compound  space group  system  method  remark  result
Sr2YAgS4  No. 10  -  r²SCAN+SOC  -  ΔEf -2.0 eV atom⁻¹
PtNiGe  P4/nmm  -  DFT-PBEsol  without LO-TO splitting  ω_max(Γ) 286 cm-1
W6PtAl  No. 200  -  hybrid DFT (HSE06)  without LO-TO splitting  ω_max(Γ) 341 cm-1
Na2MnSnI6  No. 146  -  DFT (r2SCAN)  -  maximum atom-resolved spin moment 4.641 μB
BeCd3STe3  No. 160  -  DFT (r2SCAN)  -  computed bandgap energy 0.8 eV
RbLiZnF6  No. 149  uniaxial ε_[0001] = +1.5%, ε⊥ = 0  DFT-PBEsol  without LO-TO splitting  ω_max(Γ) 461 cm-1
ZrSnTe4  No. 82  -  LMBJ  -  direction-averaged hole mass mh (harmonic mean) 0.620 m_0
LaLuSi2O7  No. 5  -  DFT (r2SCAN)  -  ΔEf -3.5 eV atom⁻¹
ruthenium monoboride (RuB)  No. 194  -  hybrid DFT (HSE06)  -  computed bandgap energy 0.0 eV
CdIn2PbAs4  No. 121  -  DFT (r2SCAN)  -  volume per atom 29 Å3/atom
FeMn2CoAl2  No. 139  -  hybrid DFT (HSE06)  -  volume per atom 14 Å3/atom
WTe2  C2/m  -  r²SCAN+rVV10  -  volume per atom 27 Å3/atom
PbMg2SeTe2  No. 8  -  DFT-PBEsol  -  ΔEf -0.7 eV atom⁻¹
BaPbTi2O6  No. 25  -  DFT (r2SCAN)  -  ΔEf -3.0 eV atom⁻¹
Sr5OSe4  No. 139  at p = 1 GPa  PET-MAD-S 1.6 (machine-learned potential)  without LO-TO splitting  ω_max(Γ) 335 cm-1
In2MnHgF6  Fm-3m  -  DFT (r2SCAN)  -  ΔEf -2.0 eV atom⁻¹
Sc4Al3N7  No. 160  -  PET-OMat-S (machine-learned potential)  -  ΔEf -1.6 eV atom⁻¹
AgAuSn  No. 166  -  DFT-PBEsol  -  bulk modulus 82 GPa
W4C3  No. 65  lattice fixed to that of V4C3  r²SCAN+SOC  -  DOS near EF (about ±0.2 eV) 0.313 states/eV per atom
Ni2PdO4  No. 65  -  r²SCAN+rVV10  not the ground state  ΔEf -0.9 eV atom⁻¹
monoclinic Ba2BiTaO6  -  -2% uniaxial strain parallel to [001]  DFT (r2SCAN)  without LO-TO splitting  ω_max(Γ) 784 cm-1
LaIrSi3  No. 107  -  PET-OMat-S (machine-learned potential)  -  ΔEf -0.9 eV atom⁻¹
Mg2ZrO4  C2/m  -  PBEsol+U  -  bulk modulus 132 GPa
Rb2LiScF6  Fm-3m  on the lattice of Rb2LiGaF6  N12  -  static dielectric constant ε0 8